Computed values

Q: What does DD-PBE0 on HSE06 geometries give for a pair made of the Cu interstitial and a Si-on-Hf substitution in monoclinic HfO2 in P2_1/c, #14 (charge 0, spin 1/2, about C1 symmetry, nucleus: Hf with 7 O at 2.04 to 2.24 Å, 5.13 Å from the atom with the most spin)?
A: The Voronoi spin population of the atom is 0.005 electrons.

Task: estimate the PBEsol on HSE06 geometries result for a N-vacancy complex in Ge-I (at the measured lattice, charge 0, spin 1/2, about Cs symmetry, nucleus: Ge with 4 Ge at 2.44 to 2.48 Å, 5.86 Å from the atom with the most spin, mean of 2 alike) (remark: probably depends on the cell's size; sensitive to the k-mesh).
Answer: Voronoi spin population of the atom 0.033 electrons

Task: estimate the r2SCAN on HSE06 geometries result for Ga on Zr's site next to Ge on Zr's site in monoclinic ZrO2 in P21/c (charge 0, spin 1/2, about C1 symmetry, nucleus: Zr with 7 O at 2.02 to 2.37 Å, 2.37 Å from the atom with the most spin) (remark: a lower, rearranged state exists).
Answer: Voronoi spin population of the atom 0.001 electrons

Task: estimate the r2SCAN on HSE06 geometries result for Sc on Ga's site next to a vacancy of N in wurtzite GaN in P63mc (charge -1, spin 1, about Cs symmetry, nucleus: Sc with 3 N at 2.11 to 2.13 Å, part of the defect and with the most spin) (remark: the ground state is unsure).
Answer: Voronoi spin population of the atom 0.463 electrons